Computed values

Formula; Symmetry; Case; Method; Theoretical min. direct gap [eV]; experiment
vanadium trifluoride oxide; P21/c; -; HSE06+D3(BJ); 5.455; -
Mg5Se4Te; I-4m2; -; rVV10; 1.823; -
KZrF5(001) surface; Immm; 9.1 Å thick film; GW (G0W0 from r2SCAN); 11.32; -
GaSiO3; P-31m; -; TASK; 5.606; -
Ge6SnTe8; R-3; nanosheet, number of layers: 1; HSEsol; 0.705; -
roterbärite (CuPdBiSe3); -; -; HISS; 1.347; -
In2Ga3Sb5; I-4m2; -; HSE06 hybrid DFT; 0.416; Ga0.6In0.4Sb (alloy, F-43m): band gap = 0.4 eV (polycrystal, 300 K, electrical and optical)
In3Ga3SeTe5; Cm; -; DFT-LDA; 0.742; -